Simulation summary

DFT-HSE06 predicts that CLiO<sub>7</sub>PTi (space group P2<sub>1</sub>) has a calculated direct band gap of 4.82 eV and a calculated E<sub>g</sub> (with SOC) of 4.72 eV.
r2SCAN+rVV10 predicts that the 121Sb Mössbauer effect in Au<sub>3</sub>CuSb<sub>4</sub>Sr<sub>2</sub> (space group P-4m2) has an average Mössbauer isomer shift (IS) referenced to InSb of -0.53 mm/s.
DFT-r2SCAN predicts that FeSe<sub>8</sub>Ta<sub>4</sub> (space group P6<sub>3</sub>/mmc) has a volume magnetization μ<sub>0M</sub> of 0.14 T and a P(E<sub>F</sub>) of 1 %.
DFT-r2SCAN predicts that AgAl<sub>2</sub>Au<sub>2</sub>Ca (space group P-3m1) has a density of states at the Fermi level of 0.34 per eV per atom.
DFT-r2SCAN predicts that ordered ScZr<sub>0.5</sub>Ti<sub>0.5</sub>N<sub>2</sub> (space group P2/m) has a reflectance trough wavelength of 540 nm and a reflectance R(λ<sub>dip</sub>) of 11 %.
r2SCAN+rVV10 predicts that PuRbTe<sub>4</sub> (space group P4/nbm) has a 4p-projected electron count per Rb site in the occupied bands of 6.0, a centroid of the occupied Rb 4p PDOS (E<sub>VBM</sub> = 0) of -11.23 eV, a 6d-projected electron count per Pu site in the occupied bands of 2.3, a 5f-projected electron count per Pu site in the occupied bands of 5.3, a centroid of the occupied Pu 5f PDOS (E<sub>VBM</sub> = 0) of -0.75 eV and a 5s-projected electron count per Te site in the occupied bands of 1.7.
DFT-r2SCAN predicts that NiCu3 (space group P4/mmm) has a L* value of 84, a CIELAB a* of 1, a CIE b* of 5 and a C*<sub>ab</sub> of 5.
r2SCAN+rVV10 predicts that InSe<sub>4</sub>Ta<sub>4</sub>Te<sub>4</sub> (space group F-43m) has a heat of formation of -0.65 eV per atom.
DFT-r2SCAN gives Pd<sub>2</sub>ScZn<sub>2</sub> (space group C2/m) a density of states at the Fermi level of 0.37 per eV per atom.
DFT-r2SCAN predicts that Ga<sub>9</sub>Hf<sub>2</sub>Sc (space group P4/mmm) has a spectral reflectance R(λ) at 450 nm of 64 %, a spectral reflectance R(λ) at 550 nm of 59 %, a spectral reflectance R(λ) at 633 nm of 59 % and a spectral reflectance R(λ) at 650 nm of 60 %.
DFT-r2SCAN predicts that NbNiPtRu (space group Pmmm) has a C<sub>11</sub> of 398 GPa, a C<sub>12</sub> of 217 GPa, a C<sub>13</sub> of 190 GPa, a C<sub>22</sub> of 381 GPa, a C<sub>23</sub> of 180 GPa and a C<sub>33</sub> of 401 GPa.
r2SCAN+rVV10 predicts that TlI-type BrTl has a thallium electric field gradient (V<sub>zz</sub>) of 3.66 ×10²¹ V/m², a quadrupole asymmetry parameter for thallium of 0.62, a bromine electric field gradient (V<sub>zz</sub>) of -1.52 ×10²¹ V/m², a quadrupole asymmetry parameter for bromine of 0.87, a magnitude of C<sub>Q</sub>(Br) of 11.4 MHz and a highest ν<sub>NQR</sub>(Br) of 6.36 MHz.
DFT-r2SCAN predicts that fcc erbium trihydride has a G-modulus of 34.1 GPa, a Young's modulus of elasticity of 92.5 GPa, a negative ratio of transverse to axial strain of 0.36, a crystallographic density D<sub>x</sub> of 8.69 g cm⁻³, a bulk modulus of 107 GPa and an A^U of 143. Measurements on it find a bulk modulus of 81 GPa (fcc metal sublattice, high-pressure phase, extrapolated to zero pressure, pressure derivative fixed at 4, equation of state fit). Measurements on ErH3 (hexagonal, P-3c1) find a density of 7.63 g/cm³.
DFT-r2SCAN predicts that Sm2AlGe3 (space group Pnma) has an atomic volume of 22.0 Å3/atom.
r2SCAN+rVV10 gives CrKP<sub>2</sub>S<sub>2</sub>Se<sub>5</sub> (space group C2) an atomic volume of 25.8 Å3/atom.
DFT-r2SCAN predicts that CuSi<sub>2</sub>Sr (space group P2<sub>1</sub>/m) has an optical absorption per unit volume of a small spherical particle in water between 400 and 700 nm of 15 μm²/μm³ and an optical absorption per unit volume of a small spherical particle in water between 700 and 1350 nm of 6.9 μm²/μm³.